- copper aluminum disulfide (CuAlS2) (Pmc2_1): DFT (r2SCAN) magnetization M 0.00 μB per atom
- Be2AuPd2Rh (P4/mmm): DFT-PBEsol magnetization M 0.00 μB per atom
- Tl2TeCl6 (Fm-3m): r2SCAN+rVV10 magnetization M 0.00 μB per atom
- MnPbBa2O6 (Fm-3m): r2SCAN+U (remark: the magnetic order is undecided) magnetization M 0.00 μB per atom
- TlHf5N4 (R-3m): DFT (r2SCAN) magnetization M 0.00 μB per atom
- ScWB4 (Immm): DFT (r2SCAN) magnetization M 0.00 μB per atom
- IrThGe2 (Cmcm): DFT (r2SCAN) magnetization M 0.00 μB per atom
- ZnCu4Rh (Cmmm): DFT-PBE magnetization M 0.00 μB per atom
- BiNbTa2 (P4/mmm): r2SCAN+rVV10 magnetization M 0.00 μB per atom
- Ru3ZrC (Pm-3m): DFT (r2SCAN) magnetization M 0.00 μB per atom
- InBeF3 (Pca2_1): r2SCAN+rVV10 magnetization M 0.00 μB per atom
- LaKSiSe4 (P2_1): r2SCAN+rVV10 magnetization M 0.00 μB per atom
- cerussite (PbCO3) (Pnma): DFT (r2SCAN) magnetization M 0.00 μB per atom
- IrMg2H7 (Fm-3m): DFT (r2SCAN) magnetization M 0.00 μB per atom
- BiCs8Te (P4mm): rev-vdW-DF2 (remark: the magnetic order is undecided) magnetization M 0.03 μB per atom
- HfNb2B4 (Immm): DFT (r2SCAN) magnetization M 0.00 μB per atom
- Mg(ClO4)2·4H2O (C2/m): r2SCAN+rVV10 magnetization M 0.00 μB per atom
- Mg2La3Sb3O14 (Cm): DFT (r2SCAN) magnetization M 0.00 μB per atom
- Pr2La2O4Se3 (Amm2): hybrid DFT (HSE06) (remark: 4f moments left out) magnetization M 0.00 μB per atom
- ordered Cs0.25Rb0.75F (Pm-3m): DFT (r2SCAN) magnetization M 0.00 μB per atom
- CaHf4Pd3 (P4/mmm): DFT (r2SCAN) magnetization M 0.00 μB per atom
- BiBaTlF6 (Cmcm): DFT (r2SCAN) magnetization M 0.00 μB per atom
- SrBaSb (I4/mmm): r2SCAN+rVV10 magnetization M 0.00 μB per atom
- La6O10 (P-1): DFT (r2SCAN) magnetization M 0.00 μB per atom